DFT results

R-3c α-Ga2O3 with 1.56% Ce_Ga (Ce concentration 6.5×10²⁰ cm⁻³), periodically repeated neutral dopants, lattice constants fixed at the undoped r2SCAN values, no SOC / TASK on r2SCAN geometries (remark: not checked against measurements; dopant states pin the Fermi level, so the carrier count is an estimate) / computed mean energy of the majority-spin impurity band in the gap (above the valence band edge): 0.16 eV / computed bottom of the majority-spin impurity band in the gap (above the valence band edge): 0.14 eV / computed top of the majority-spin impurity band in the gap (above the valence band edge): 0.18 eV / filling of the majority-spin impurity band in the gap: 100 % / share on Ce of the majority-spin impurity band in the gap: 7 % / share on Ce's neighbors of the majority-spin impurity band in the gap: 46 %
HfS2:Ta (space group P-3m1) with Ta substituting 4.17% of Hf, [Ta_Hf] = 6.2×10²⁰ cm⁻³, layered bulk, q = 0 dopants in a periodic supercell, cell fixed at the host r2SCAN+rVV10 lattice, dopant site -3m, spin-orbit coupling not included / TASK on r2SCAN+rVV10 geometries (remark: not checked against measurements; another form is close in energy, and other methods may prefer it) / computed mean energy of the majority-spin impurity band in the gap (above the valence band edge): 1.44 eV / computed bottom of the majority-spin impurity band in the gap (above the valence band edge): 1.35 eV / computed top of the majority-spin impurity band in the gap (above the valence band edge): 1.48 eV / filling of the majority-spin impurity band in the gap: 100 % / share on Ta of the majority-spin impurity band in the gap: 53 % / share on Ta's neighbors of the majority-spin impurity band in the gap: 15 %